MgTiH4 [P4/mmm] by DFT-r2SCAN → density 2.64 g/cm³, energy above competing phases 44 meV/atom, cohesive energy 2.98 eV/atom, states at Fermi level 0.01 per eV per atom